Simulation summary

formula; symmetry; system; theory; result
ordered Hf₀.₅Zr₀.₅Si; -; (001) film, approximately 12 Å thick, indexed in the ordered unit cell, with Ti on the outermost Zr sites; DFT (PBEsol); "⟨dNN⟩ 2.537 Å; vertical height h between the lowest and highest atoms 10.87 Å; substituent–host NN distance in the slab 2.481 Å"
palladium diselenide (PdSe₂); Pa-3; (001)-oriented surface, 6.2 Å thick film; DFT (PBE); "⟨dNN⟩ 2.489 Å; geometric slab thickness excluding atomic radii 4.830 Å; closest atom–atom distance 2.457 Å"
BiVN2F2; Cmmm; (010) surface, 11.3 Å film; DFT (PBE); "⟨dNN⟩ 2.000 Å; geometric slab thickness excluding atomic radii 9.821 Å; closest atom–atom distance 1.837 Å"
Ag₃Zn(111); Pm-3m; 9.2 Å thick film; DFT (PBEsol); "⟨dNN⟩ 2.804 Å; geometric slab thickness excluding atomic radii 6.925 Å; closest atom–atom distance 2.795 Å"
PtCu₂(010); P2₁/m; 4.1 Å thick film; r2SCAN meta-GGA; "⟨dNN⟩ 2.519 Å; geometric slab thickness excluding atomic radii 2.619 Å; closest atom–atom distance 2.467 Å"
Co₂Ni₂Cu(001); Immm; 6.2 Å thick film; DFT (PBEsol); "⟨dNN⟩ 2.374 Å; geometric slab thickness excluding atomic radii 4.789 Å; closest atom–atom distance 2.369 Å"
PdNiGeSi(100); Pmn2₁; 5.0 Å thick film; DFT (PBE); "⟨dNN⟩ 2.343 Å; geometric slab thickness excluding atomic radii 3.338 Å; closest atom–atom distance 2.258 Å"
Sn3SSe5; R3; sheet, 1 layer; PBE+D3(BJ); "⟨dNN⟩ 2.666 Å; vertical height h between the lowest and highest atoms 3.214 Å; lattice parameter a 6.566 Å"
NbWO4; Cmmm; (100) surface, 10.6 Å film; DFT (PBE); "⟨dNN⟩ 1.974 Å; geometric slab thickness excluding atomic radii 9.886 Å; closest atom–atom distance 1.856 Å"
ordered Bi₂S₁.₅Te₁.₅(010); Cm; 8.4 Å thick film; DFT (PBEsol); "⟨dNN⟩ 2.702 Å; geometric slab thickness excluding atomic radii 9.364 Å; closest atom–atom distance 2.525 Å"
Ba₄Zr₃SnP₄Cl₄; -; sheet; DFT (PBEsol); "⟨dNN⟩ 2.748 Å; vertical height h between the lowest and highest atoms 4.958 Å; lattice parameter a 8.339 Å; average distance between Sn and its 3 nearest neighbours 2.715 Å; average distance between Zr and its 3 nearest neighbours 2.557 Å"
TaTiC₂(110); P4/mmm; 8.8 Å thick film; DFT (PBE); "⟨dNN⟩ 2.134 Å; geometric slab thickness excluding atomic radii 6.717 Å; closest atom–atom distance 2.057 Å"
ZnPtAs₂(11-20); R3m; 4.1 Å thick film; DFT (PBE); "⟨dNN⟩ 2.406 Å; geometric slab thickness excluding atomic radii 3.325 Å; closest atom–atom distance 2.390 Å"
ScNbGa₂; -; (110) film, about 8 Å thick, with hafnium in place of the outermost niobium; DFT (PBEsol); "⟨dNN⟩ 2.838 Å; vertical height h between the lowest and highest atoms 6.589 Å; substituent–host NN distance in the slab 2.820 Å"
manganese phosphide (MnP); -; (001) film, about 9 Å thick, with tellurium in place of the outermost phosphorus; DFT (PBE); "⟨dNN⟩ 2.340 Å; vertical height h between the lowest and highest atoms 9.159 Å; substituent–host NN distance in the slab 2.695 Å"
CoAgSi₄(11-20); R-3m; 5.7 Å thick film; DFT (PBEsol); "⟨dNN⟩ 2.289 Å; geometric slab thickness excluding atomic radii 3.934 Å; closest atom–atom distance 2.205 Å"
chalcopyrite copper gallium sulfide(110); -; 7.6 Å thick film; DFT (PBE); "⟨dNN⟩ 2.252 Å; geometric slab thickness excluding atomic radii 6.341 Å; closest atom–atom distance 2.194 Å"
ZrCuSiAs(100); P4/nmm; 7.3 Å thick film; DFT (PBE); "⟨dNN⟩ 2.509 Å; geometric slab thickness excluding atomic radii 6.059 Å; closest atom–atom distance 2.405 Å"
chalcopyrite copper indium diselenide(110); I-42d; 6.2 Å thick film; DFT (PBE); "⟨dNN⟩ 2.438 Å; geometric slab thickness excluding atomic radii 4.574 Å; closest atom–atom distance 2.360 Å"
Pt₂Al₃(10-10); P-3m1; 3.6 Å thick film; DFT (PBEsol); "⟨dNN⟩ 2.461 Å; geometric slab thickness excluding atomic radii 2.310 Å; closest atom–atom distance 2.441 Å"
AuInSn₂(110); P4/mmm; 9.7 Å thick film; DFT (PBEsol); "⟨dNN⟩ 2.987 Å; geometric slab thickness excluding atomic radii 7.392 Å; closest atom–atom distance 2.875 Å"
RbBa₂PCl₂(11-20); P-6m2; 8.9 Å thick film; DFT (PBEsol); "⟨dNN⟩ 3.064 Å; geometric slab thickness excluding atomic radii 6.697 Å; closest atom–atom distance 3.001 Å"
AlCu; R-3m; (10-10) surface, 4.0 Å film; DFT (PBEsol); "⟨dNN⟩ 2.478 Å; geometric slab thickness excluding atomic radii 2.495 Å; closest atom–atom distance 2.467 Å"
CoNiAs₂(010); Pnnm; 12.5 Å thick film; DFT (PBE); "⟨dNN⟩ 2.349 Å; geometric slab thickness excluding atomic radii 11.20 Å; closest atom–atom distance 2.298 Å"
scandium(III) telluride (Sc₂Te₃); R-3m; sheet, 2-layer; PBE+D3(BJ); "⟨dNN⟩ 2.861 Å; vertical height h between the lowest and highest atoms 16.86 Å; average layer spacing d_avg 9.961 Å"
TiVSi4; Amm2; (010) surface, 3.5 Å film; DFT (PBEsol); "⟨dNN⟩ 2.451 Å; geometric slab thickness excluding atomic radii 2.768 Å; closest atom–atom distance 2.381 Å"
NiAg(11-20); P-6m2; 4.0 Å thick film; r2SCAN meta-GGA; "⟨dNN⟩ 2.481 Å; geometric slab thickness excluding atomic radii 2.923 Å; closest atom–atom distance 2.221 Å"
Cd₃Hg₃S₃TeSe₂(10-10); P31m; 19.3 Å thick film; DFT (PBEsol); "⟨dNN⟩ 2.555 Å; geometric slab thickness excluding atomic radii 17.78 Å; closest atom–atom distance 2.445 Å"
orthorhombic Ni₃Sn₂(100); -; 3.5 Å thick film; DFT (PBEsol); "⟨dNN⟩ 2.487 Å; geometric slab thickness excluding atomic radii 2.852 Å; closest atom–atom distance 2.389 Å"
GeCrTe3; R-3; sheet, 2 layers; PBE+D3(BJ); "⟨dNN⟩ 2.591 Å; vertical height h between the lowest and highest atoms 10.10 Å; average layer spacing d_avg 6.661 Å"
RbKGeF₆(11-20); P3m1; 8.8 Å thick film; DFT (PBE); "⟨dNN⟩ 2.035 Å; geometric slab thickness excluding atomic radii 8.420 Å; closest atom–atom distance 1.787 Å"
TiCd; P4/nmm; (100) surface, 8.6 Å film; DFT (PBEsol); "⟨dNN⟩ 2.759 Å; geometric slab thickness excluding atomic radii 6.828 Å; closest atom–atom distance 2.651 Å"